Sr4Ta2O9 in P-3c1 was studied in r2SCAN, where its gap slope with pressure equals 33.6 meV/GPa, its calculated gap slope with log volume equals -3.48 eV, its calculated least direct gap slope with log volume equals -3.48 eV and its hydrostatic bulk modulus equals 104 GPa.
Within r2SCAN, Al17O21N3 in P1 is found to have a bulk over shear modulus of 1.67, a longitudinal sound speed of 10.4 km/s, a transverse sound speed of 5.99 km/s, a mean sound speed of 6.65 km/s, a Debye temperature of 947 K and a minimum lattice thermal conductivity of 2.8 W/(m K).
La2NbIr4Ge3 in P-4m2 was studied in r2SCAN, where its unscreened plasma energy of free electrons equals 2.26 eV, its least unscreened plasma energy over polarisations equals 1.35 eV, its lowest plasmon equals 15.45 eV, its sunlight absorbed by an opaque piece equals 51 %, its daylight through a 10 nm film equals 26 % and its width of hyperbolic range equals 0.00 eV.
Within r2SCAN, Pd4Pt4Al in I4/mmm is found to have a states at the Fermi level per eV per atom of its element (Pd 4d) of 0.94, a states at the Fermi level per eV per atom of its element (Pt 5d) of 1.10 and a states at the Fermi level per eV per atom of its element (Al 3p) of 0.16.
Within r2SCAN, BaMg3GeN4 in Cm is found to have a quadrupole coupling size (Ge) of 49.4 MHz and a highest NQR line (Ge) of 8.23 MHz.
Y3Co4Ge4 in Immm was studied in r2SCAN, where its magnetisation equals 0.11 T and its spin polarisation at Fermi level equals -17 %.
Co7NiSi16 in Fm-3m was studied in r2SCAN, where its wavelength (dip in reflectance) equals 620 nm and its reflectance (dip in reflectance) equals 22 %.
Cs2LiMoBr6 in Fm-3m was studied in r²SCAN+U+rVV10, where its mean spins with what they induce (Mo) equals 3 μB.
Nb2MoRh9 in P4/mmm was studied in r2SCAN, where its elastic constant (C11) equals 442 GPa, its elastic constant (C12) equals 199 GPa, its elastic constant (C13) equals 199 GPa, its elastic constant (C33) equals 440 GPa, its elastic constant (C44) equals 193 GPa and its elastic constant (C66) equals 195 GPa.
Tl3In3CrBr8 in C2/m was studied in r²SCAN+U+rVV10, where its mean Bader charge (Tl) equals 0.67 e, its mean Bader charge (In) equals 0.73 e, its mean Bader charge (Cr) equals 1.29 e and its mean Bader charge (Br) equals -0.69 e.
C6H6Br3N in P21/m was studied in r²SCAN+rVV10 shifted to the HSE06 gap, where its onset of direct absorption at 1 per μm equals 4.88 eV, its calculated onset above band gap equals 0.37 eV, its onset of direct absorption at 10 per μm equals 5.00 eV, its direct absorption at 589 nm equals 0.00 per μm and its efficiency of an ideal solar cell 0.5 μm thick by direct absorption equals 0.0 %.
Ca11InP9 in Iba2 was studied in r2SCAN, where its volume equals 23.2 Å³ per atom.
Within r2SCAN, Ti3Ag2 in I4/mmm is found to have an electrons per atom (filled shells, Ti 3d) of 2.9, a band centre from the Fermi level (filled shells, Ti 3d) of -1.18 eV, an electrons per atom (filled shells, Ag 4d) of 9.7 and a band centre from the Fermi level (filled shells, Ag 4d) of -5.30 eV.
Within r2SCAN, La8AgGa2 in C2/m is found to have a mean Bader basin volume (La) of 30.5 Å³, a mean Bader basin volume (Ag) of 34.0 Å³ and a mean Bader basin volume (Ga) of 33.7 Å³.
Within r2SCAN, TiNb3Mo in Cm is found to have a states at the Fermi level per eV per atom of its element (Ti 3d) of 1.35, a states at the Fermi level per eV per atom of its element (Nb 4d) of 0.92 and a states at the Fermi level per eV per atom of its element (Mo 4d) of 0.66.
PuSF in P4/nmm was studied in r2SCAN, where its nearest neighbours (Pu–F) equals 2.54 Å and its nearest neighbours (Pu–S) equals 2.86 Å.